First-principles data

DFT (r2SCAN) run on tetragonal In2AuTi in P4/mmm, [001] axis strained uniaxially by -3.6% finished: mean transverse strain = 1.399 %